Simulation summary

r²SCAN with HSE06 band edges gives B_C in Al₄CO₄ (Cmc2₁, #36) (at the allowed chemical potentials that minimize its formation energy) (remark: further charges may be stable) an energy of defect formation with the Fermi level at the gap centre of 2.85 eV.

r²SCAN+rVV10 with HSE06 band edges gives Si on As's site in KLi2AsSe4 (I-42m) (in the growth that favours it most) (remark: further charges may be stable) an energy of defect formation with the Fermi level at the gap centre of 0.53 eV.